Computed values

Calculations on an O atom (neighbours Ga at 1.82 Å (which has 4 O), In at 2.08 Å (5 O), In at 2.13 Å (5 O)) in amorphous In-Ga-O with In:Ga = 3:1 (defect-free, quenched sample 3) with r2SCAN ΔSCF (remark: not checked against measurements; a learned potential made the glass) yield an O 1s chemical shift in binding energy, referenced to the average of all O sites in the defect-free film of 0.22 eV. Calculations on an O atom (neighbours In at 2.03 Å (which has 4 O), Zn at 2.13 Å (4 O), Zn at 2.13 Å (4 O), In at 2.44 Å (6 O); 2.6 Å from the defect) at an O vacancy holding one H (charge +1; as H on metal; the missing O was bonded to 3 In and 1 Zn; nearest metals Zn at 1.9 Å, In at 2.2 Å, In at 2.3 Å, In at 2.7 Å and Zn at 3.6 Å) in amorphous In-Ga-Zn oxide (In:Ga:Zn = 1:1:2) with HSE06 ΔSCF on r2SCAN geometries (remark: not checked against measurements; a learned potential made the glass; includes a lasting rearrangement of the glass; without the cell's charged background, about 0.2 eV higher per unit of positive charge) yield an O 1s chemical shift in binding energy, referenced to the average of all O sites in the defect-free film of 0.30 eV. Calculations on an O atom (neighbours Ga at 1.89 Å (which has 4 O), Ga at 2.02 Å (5 O), In at 2.14 Å (5 O), In at 2.57 Å (5 O), In at 2.60 Å (6 O); 2.68 Å from the defect) at an O vacancy holding one H (charge -1; as H on metal; the missing O was bonded to 4 In; nearest metals In at 2.0 Å, In at 2.1 Å, In at 2.2 Å, In at 2.8 Å and Ga at 3.3 Å) in amorphous In-Ga-O with In:Ga = 1:2 with r2SCAN ΔSCF (remark: not checked against measurements; a learned potential made the glass; metals trap two of the electrons, and in HSE06 such forms are almost never as stable as charge +1; without the cell's charged background, about 0.2 eV higher per unit of positive charge) yield an O 1s chemical shift in binding energy, referenced to the average of all O sites in the defect-free film of -0.32 eV. Calculations on an O atom (bonded to 2 Ga at 1.88 to 1.89 Å and 1 In at 2.07 Å; 1.1 Å into the amorphous InGa3Zn2O8 from the interface) in a stack of amorphous Al2O3 on amorphous InGa3Zn2O8 with PBEsol ΔSCF on HSE06 geometries (remark: atoms' shifts narrowly missed their lab check; one small model of the interface) yield a ΔBE(O 1s) vs. the amorphous InGa3Zn2O8 interior mean of -0.08 eV, an O 1s BE shift due to initial-state effects, relative to the average BE inside the a-InGa3Zn2O8 layer of -0.26 eV and a final-state screening component of the O 1s XPS shift from the mean line in the bulk-like region of the amorphous InGa3Zn2O8 of 0.18 eV. Calculations on an O atom (neighbours Ga at 1.89 Å (which has 4 O), Ga at 1.96 Å (4 O), Ga at 2.01 Å (4 O); 1.77 Å from the defect) at an O vacancy (charge +2; the missing O was bonded to 2 Ga and 1 Zn; nearest metals Ga at 1.8 Å, Ga at 2.0 Å, Zn at 2.3 Å, Zn at 3.0 Å and Zn at 3.7 Å) in amorphous InGaZnO4 of low density (5.24 g/cm³) with r2SCAN ΔSCF (remark: not checked against measurements; a learned potential made the glass; includes a lasting rearrangement of the glass; without the cell's charged background, about 0.2 eV higher per unit of positive charge) yield an O 1s chemical shift in binding energy, referenced to the average of all O sites in the defect-free film of 0.69 eV. With PBEsol ΔSCF on HSE06 geometries, we obtain for an O atom (bonded to 3 Hf at 2.04 to 2.14 Å; 1.8 Å into the monoclinic HfO2 from the interface) in a stack of HfO2 (monoclinic, (001) orientation) on SiO2 (amorphous) (remark: atoms' shifts narrowly missed their lab check; one small model of the interface) an O 1s core-electron binding energy (CEBE) minus its mean inside the monoclinic HfO2 of -0.09 eV, an initial-state part of the O 1s shift (relative to the mean line inside the monoclinic HfO2) of -0.18 eV and a final-state (screening) part of the O 1s shift (relative to the mean line inside the monoclinic HfO2) of 0.09 eV. Calculations on As on the O site in β-gallia in C2/m (charge +1, on the O site with 3 Ga at 1.84 to 1.94 Å, atom: O with 1 As at 1.94 Å and 3 Ga at 1.97 to 2.23 Å, 1.9 Å from the defect) with HSE06 ΔSCF on r2SCAN geometries (remark: such values missed their lab check) yield an O 1s XPS chemical shift vs. the equivalent site in the defect-free crystal of 1.76 eV and an O 1s XPS chemical shift vs. the mean of all oxygen sites in the defect-free crystal of 1.89 eV. Calculations on Au on the Zn site in wurtzite zinc monoxide in P6_3mc (charge -1, atom: O with 3 Zn at 1.92 to 2.00 Å and 1 Au at 2.06 Å, 2.1 Å from the defect) with PBEsol ΔSCF on r2SCAN geometries (remark: such values missed their lab check) yield an O 1s BE shift vs. pristine crystal of -0.41 eV. Calculations on an O atom (bonded to 2 Si at 1.61 Å with an angle of 131°; 2.9 Å into the amorphous SiO2 from the SiO2/HfO2 interface nearest the channel's lower face) in a stack of HfO2/SiO2 on Si(001) (model 2) with r2SCAN ΔSCF on HSE06 geometries (remark: atoms' shifts narrowly missed their lab check; one small model of the interface) yield a ΔEB(O 1s) relative to the average inside the amorphous SiO2 on the upper channel face of -0.60 eV. With HSE06 ΔSCF on r2SCAN geometries, we obtain for As on Si's site next to interstitial O in diamond cubic Si in Fd-3m (charge +1, atom: O with 2 Si at 1.60 to 1.63 Å, part of the defect) (remark: such values missed their lab check; one k-point can split like atoms by about 0.3 eV) an O 1s BE shift referenced to the O_i defect with charge 0 of 0.51 eV. With PBEsol ΔSCF on r2SCAN+rVV10 geometries, we obtain for an O atom (in C6H15O3Si; bonded to C and Si, and to Ir of the surface) of reacted Si(OEt)4 (split into C6H15O3Si (on Ir and O) and C2H5O (on Ir)) on (2×2)-O_fcc/Ir(111) at θ_O = 0.25 (coverage 0.98 per nm²) (remark: not checked against measurements; other products may be lower) a core-level O 1s binding-energy shift (relative to O bonded to C and Si in gaseous Si(OEt)4, after adding the adsorbate-free surface's work function) of 0.05 eV. Calculations on an O atom (neighbours Zn at 2.02 Å (which has 4 O), In at 2.06 Å (4 O), In at 2.22 Å (6 O), Zn at 2.22 Å (5 O); 2.63 Å from the defect) at an O vacancy holding two H (charge 0; as two H on metals; the missing O was bonded to 1 In and 3 Zn; nearest metals Zn at 1.9 Å, Zn at 2.1 Å, In at 2.1 Å, Zn at 2.8 Å and Zn at 3.3 Å) in amorphous In-Ga-Zn oxide (In:Ga:Zn = 3:1:1) with r2SCAN ΔSCF (remark: not checked against measurements; a learned potential made the glass) yield an O 1s chemical shift in binding energy, referenced to the average of all O sites in the defect-free film of -0.01 eV.